Calculated properties

We ran rev-vdW-DF2 on the dissociation of adsorbed AlCl₃ into adsorbed AlCl₂ and Cl on the Al/Co-terminated CoAl(110) surface (remark: this method puts whole depositions too far uphill) and found that its reaction energy (each species adsorbed separately) is -0.40 eV. When the Li_Ga defect in GaN (μ_tot(q = 0) = 2 μB, μ_tot(q = -1) = 1 μB) is calculated with HISS (remark: such values missed their lab check), the emission width at 0 K (electron capture at charge 0) is 0.48 eV. We ran r2SCAN+rVV10 on SnCl₄ on a Si(100)-(2×1) slab whose dimer atoms each carry one H (not dissociated, surface concentration 0.85E14 cm-2) (remark: at best metastable, as a reacted form is lower in r2SCAN+rVV10) and found that its shortest nonbonded distance from adsorbate Sn to surface H is 3.02 Å and its largest change in Sn-Cl bond length on adsorption is 0.006 Å. When the band of the symmetric Si-H stretch of SiH2 bonded to I and N (one mode per cell) at the reacting site after the step N-H* + SiH2I2 → N-SiH2I* + HI on β-Si₃N₄(0001) functionalized with NH₂ at 6.0/nm² and NH at 6.0/nm² (1.5 nm² surface cell) is calculated with r2SCAN+rVV10 (remark: such values missed their lab check in r2SCAN+rVV10; the product may have lower forms), the harmonic wavenumber is 2222 cm-1, the anharmonic wavenumber (Morse estimate) is 2144 cm-1 and the harmonic wavenumber with D in place of H is 1590 cm-1. We ran rev-vdW-DF2 on the reaction CH3OH* → CH3* + OH* on Sc/Si-terminated ScSi(010) (axes c < a < b) (remark: this method missed its lab check) and found that its energy of the transition state relative to the gas-phase reactant is -0.12 eV. We ran r2SCAN-D4//ωB97X-D3(BJ) on the gas-phase dissociative ionization e⁻ + SiMe3(dmae) → SiMe3⁺ + dmae + 2 e⁻ (dmae: 2-dimethylaminoethoxo) (remark: not checked against measurements) and found that its thermochemical threshold energy at 0 K is 10.79 eV. When an O atom (bonded to 3 Si at 1.76 to 1.88 Å; 2.6 Å from the defect's centre; 1.6 Å into the Si from the interface) at interstitial H (charge +1; 0.5 Å into the amorphous SiO2 from the interface) in a stack of Si(001)–SiO₂ interface model 3 is calculated with PBEsol ΔSCF on HSE06 geometries (remark: atoms' shifts narrowly missed their lab check; one small model of the interface; includes a wider rearrangement of the stack; a final state kept from drawing electrons into an empty level), the core-level O 1s binding-energy shift (relative to the same atom without the defect) is 1.94 eV, the initial-state part of the O 1s shift (relative to the same atom without the defect) is 2.44 eV and the final-state (screening) part of the O 1s shift (relative to the same atom without the defect) is -0.50 eV. We ran CCSD(T)//PBE0-D3(BJ) on the gas-phase reaction SiMe2Cl2 + HF → SiMe2FCl + HCl and found that its reaction enthalpy at 298 K is -47.3 kJ/mol. When an O atom (bonded to 3 In; 3.24 Å from the defect) at interstitial H (charge -1; as a hydroxyl; nearest metals Ga at 2.5 Å, Zn at 2.5 Å, In at 2.7 Å, Zn at 3.0 Å and In at 3.1 Å) in low-density amorphous InGaZnO₄ (5.24 g/cm³) is calculated with r2SCAN meta-GGA (remark: not checked against measurements; a learned potential made the glass; it may ionize in a larger cell; metals trap two of the electrons, and in HSE06 such forms are almost never as stable as charge +1; includes a lasting rearrangement of the glass; without the cell's charged background, about 0.2 eV higher per unit of positive charge; with the core hole its sign may differ), the initial-state O 1s binding-energy shift (relative to its element's mean in the defect-free film) is -0.44 eV and the initial-state O 1s binding-energy shift (relative to the same atom without the defect) is -0.05 eV. We ran detailed balance with unit sticking on RPBE//rev-vdW-DF2 on SiO on a tetragonal MoSi₂(110) surface terminated by both Mo and Si atoms (remark: the same calculation in rev-vdW-DF2 missed its lab check on binding energies) and found that its log10 of the desorption rate constant in s⁻¹ (200 °C) is -0.8, its log10 of the desorption rate constant in s⁻¹ (300 °C) is 2.2 and its log10 of the desorption rate constant in s⁻¹ (400 °C) is 4.3. When bare Ta(110) is calculated with r2SCAN+rVV10, the work function is 4.98 eV. When the reaction CH3C(CH3)CHC(CH3)CH3* → Hdmpd* + H* on Ru(0001) (Hdmpd: 2,4-dimethyl-1,3-pentadiene) is calculated with RPBE//rev-vdW-DF2 (remark: not checked against measurements), the reaction energy (each species adsorbed separately) is -0.36 eV. When bond scission in SiCl₃N(CH₃)₂* giving N(CH₃)₂* and SiCl₃* on C49-TiSi₂(021) terminated by Si atoms (lattice constants a < c < b) is calculated with RPBE//rev-vdW-DF2 (remark: only an estimate, as no saddle converged), the energy of the transition state relative to the gas-phase reactant is 2.18 eV. When a Zn atom (bonded to 4 O; 3.00 Å from the defect) at interstitial H (charge -1; as H on metal; nearest metals Zn at 1.7 Å, Zn at 1.9 Å, Zn at 2.3 Å, Zn at 2.8 Å and Zn at 3.0 Å) in non-crystalline Ga-Zn oxide of metal composition Ga:Zn = 1:1 is calculated with HSE06 on r2SCAN geometries (remark: such values missed their lab check; a learned potential made the glass; usually not the lowest form at this charge; includes a lasting rearrangement of the glass; the sign means little, as η is near 1), the quadrupole coupling C_Q of ⁶⁷Zn is -22.3 MHz. When an O atom (bonded to H and C; accepting an H bond from O, donating an H bond to O) of intact adsorbed acetylacetone (enol) on am-Al₂O₃ with a surface OH concentration of 7.2 per nm² (surface concentration Γ = 0.90 nm⁻²) is calculated with r2SCAN ΔSCF on r2SCAN+rVV10 geometries (remark: one small patch, and a learned potential made the glass; the surface is metastable, as it has a lower form), the core-level O 1s binding energy (from the vacuum level of the adsorbate-free surface, calibrated to one measured line) is 539.29 eV, the core-level O 1s binding-energy shift (relative to the substrate's own line) is 3.26 eV, the initial-state part of the O 1s shift (relative to the substrate's own line) is 2.84 eV and the final-state (screening) part of the O 1s shift (relative to the substrate's own line) is 0.42 eV. We ran r2SCAN meta-GGA on an In atom (with a share of the trapped electrons; neighbours O at 2.12, 2.16, 2.18 and 2.46 Å; nearest metal Ga at 2.67 Å; 1.44 Å from the defect) at an O vacancy (charge 0; the missing O was bonded to 1 In, 2 Ga and 1 Zn; nearest metals In at 1.4 Å, Ga at 1.8 Å, Zn at 2.5 Å, Ga at 2.5 Å and Ga at 3.5 Å) in amorphous In-Ga-Zn oxide (In:Ga:Zn = 1:2:1) (remark: a learned potential made the glass) and found that its gain of s electrons in the atom's sphere (relative to the same atom without the defect) is 0.14. When perovskite CaTiO3 ((001) film at -1% biaxial strain, space group P21/m, pseudocubic axes a ≤ b, single domain at 0 K and fixed strain) is calculated with DFT-LDA (remark: the same calculation in r2SCAN+rVV10 missed its lab check; a very soft mode makes the permittivity uncertain normal to the film; functionals disagree over twofold along one direction; functionals disagree on whether it's polar; r2SCAN+rVV10 overestimates undoped CaTiO3's permittivity), the lowest principal static permittivity is 94.7, the middle principal static permittivity is 102 and the highest principal static permittivity is 610. We ran r2SCAN+SOC + Boltzmann transport with a constant mean free path on LaRhGe2 (space group Cmcm) (r2SCAN structure, axes c < a < b) (remark: the same calculation in r2SCAN missed its lab check; so anisotropic that a polycrystal's value can lie far from the mean) and found that its apparent carrier density from the size of the mean Hall coefficient at 295 K is 3.39 ×10²² cm⁻³ and its Hall mobility at 295 K per nm of mean free path is 1.22 cm²/(V s). When gaseous AlMe2(OH2)⁻ (singlet, in loosely held pieces, anion of: aquadimethylaluminium) is calculated with ωB97X-D3(BJ), the Hirshfeld charge on the Al atom is -0.02 e. We ran rev-vdW-DF2//r2SCAN+rVV10 on methoxo(methyl)bis(methylcyclopentadienyl)hafnium adsorbed on a full inhibitor layer of butanethiol (bound by BuSH → C4H9S* + ½ H2; 6.1 per nm²) on clean (111) surface of copper (surface cell area 1.48 nm²) (remark: not checked against measurements) and found that its molecular adsorption energy (negative if bound) is -0.50 eV. We ran LAK on r2SCAN geometries on an O atom (bonded to 3 Ga at 1.86 to 1.96 Å) in non-crystalline In-Ga oxide of metal composition In:Ga = 1:2 (quenched sample no. 1, free of defects) (remark: such values missed their lab check; a learned potential made the glass) and found that its quadrupole coupling C_Q of ¹⁷O is 4.61 MHz. We ran scalar-relativistic PBE0 on an isolated Br⁰–Y⁰ atom pair (lowest electronic state found, head-on collision, vs. center-of-mass energy) (remark: not checked against measurements) and found that its distance of closest approach (at 1 eV) is 1.895 Å, its distance of closest approach (at 3 eV) is 1.829 Å, its distance of closest approach (at 10 eV) is 1.675 Å, its distance of closest approach (at 30 eV) is 1.455 Å, its distance of closest approach (at 100 eV) is 1.151 Å and its distance of closest approach (at 300 eV) is 0.876 Å. We ran unimolecular rate theory on CCSD(T)//PBE0-D3(BJ) on gaseous CH3NCHC(CH2)OH (at 10 Pa with 100 Pa N₂ as the bath gas) (remark: the same calculation in ωB97M-V missed its lab check on main-group rates; faster routes may be missing) and found that its log10 of an upper bound on the total one-step unimolecular decomposition rate in s⁻¹ (100 °C) is -27.3, its log10 of an upper bound on the total one-step unimolecular decomposition rate in s⁻¹ (200 °C) is -17.5, its log10 of an upper bound on the total one-step unimolecular decomposition rate in s⁻¹ (300 °C) is -11.1, its log10 of an upper bound on the total one-step unimolecular decomposition rate in s⁻¹ (400 °C) is -6.6 and its temperature at which an upper bound on the total one-step unimolecular decomposition rate reaches 0.01 s⁻¹ is 545 °C. We ran HSE06 on r2SCAN geometries on an O atom (bonded to 2 Ga and 1 Zn at 1.87 to 2.04 Å) in amorphous Ga-Zn oxide (Ga:Zn = 1:2) (defect-free, quenched sample 2) (remark: such values missed their lab check; a learned potential made the glass) and found that its quadrupole coupling C_Q of ¹⁷O is 5.45 MHz. We ran ωB97X-D3(BJ) on an intermediate of the gas-phase ligand exchange Ti(N(CH3)2)4 + AlH3 → TiH(N(CH3)2)3 + AlH2(N(CH3)2) (singlet, with both the reactant and the product bonds) and found that its Ti-N distance (bond that the reaction breaks) is 2.12 Å, its Ti-N Mayer bond order (bond that the reaction breaks) is 0.54, its Al-H distance (bond that the reaction breaks) is 1.65 Å, its Al-H Mayer bond order (bond that the reaction breaks) is 0.64, its Ti-H distance (bond that the reaction forms) is 2.06 Å and its Ti-H Mayer bond order (bond that the reaction forms) is 0.29. When a Si dangling bond (backed by three N) with Al in place of the Si near the interface of SiO2 on Si3N4 (2.0 Å into the amorphous Si3N4 from interface 1) is calculated with HISS (remark: one site in one model; the same calculation in HSE06 missed its lab check), the transition level above valence band of amorphous Si3N4 (0/-1) is 3.74 eV. We ran HISS on the Ni_Si defect in 4H-SiC (space group P6₃mc, hexagonal) (Si_h site, net magnetic moment 1 μB when the charge is +1 and 2 μB when it is 0) and found that its mass-weighted displacement ΔQ between the charge states (+1/0) is 0.82 amu^½ Å and its largest displacement of an atom between the charge states (+1/0) is 0.06 Å. When the (N_O–V_O) defect complex in ordered Hf₀.₅Zr₀.₅O₂ (space group Pc, monoclinic) (polar orthorhombic phase, Hf and Zr in alternate (001) planes, charge -1, on the O site with 2 Hf at 2.12 to 2.24 Å and 2 Zr at 2.15 to 2.26 Å and the O site with 2 Hf at 2.13 to 2.25 Å and 2 Zr at 2.13 to 2.26 Å, atom: O with 2 Zr at 2.10 to 2.15 Å and 1 Hf at 2.12 Å, 4.3 Å from the defect) is calculated with r2SCAN ΔSCF (remark: such values missed their lab check), the core-level O 1s binding-energy shift (relative to the same site in the perfect crystal) is -0.30 eV, the core-level O 1s binding-energy shift (relative to the mean over O's sites in the perfect crystal) is -0.52 eV, the initial-state part of the O 1s shift (relative to the same site in the perfect crystal) is -0.27 eV and the final-state (screening) part of the O 1s shift (relative to the same site in the perfect crystal) is -0.03 eV. We ran ωB97M-V//ωB97X-D3(BJ) on dissociative electron capture by gaseous SiHClBrI to give SiHBrI⁻ and atomic chlorine (remark: not checked against measurements) and found that its thermochemical threshold energy at 0 K is 1.83 eV. We ran RPBE//r2SCAN+rVV10 on the removal of one surface atom as IrCl2(g) on Cl-covered Ir(111) at a coverage of 15.7 Cl atoms/nm², starting from the clean surface (0.76 nm² supercell) (remark: not checked against measurements; a rebuilt layer, which a real surface needn't reach; an upper bound) and found that its removal energy (at the easiest site found, with any ligands taken from the surface) is 1.84 eV. When a surface Zn atom (bonded to 3 O and 2 F; 1.1 Å below the surface's top heavy atom; one of 6 alike) of fluorinated wurtzite ZnO(0001), with 5.6 bridging F per nm² is calculated with PBEsol ΔSCF on r2SCAN+rVV10 geometries (remark: its lab check passed, but had no case like this; the slab has an unscreened polarization field; the slab's own field lowers the top's lines by roughly 0.2 eV against the substrate's), the core-level Zn 2p3/2 binding-energy shift (relative to the substrate's own line) is 0.39 eV. When an O vacancy with 2 N in place of 2 O beside it near the interface of amorphous Al2O3 on amorphous InGaZnO4 (1.5 Å into the amorphous InGaZnO4 from interface 1) is calculated with r2SCAN meta-GGA (remark: one site in one model; the glass itself may hold the carrier; the same calculation in HSE06 missed its lab check), the transition level above valence band of amorphous InGaZnO4 (+3/+2) is 0.40 eV and the transition level above valence band of amorphous InGaZnO4 (+2/0) is 1.36 eV.